Calculated properties

r2SCAN gives Al2ScRhS6 [R-3] a low-frequency dielectric constant of 17.
PBEsol predicts that In2SSe2 [I41md] has a low-frequency dielectric constant of 9.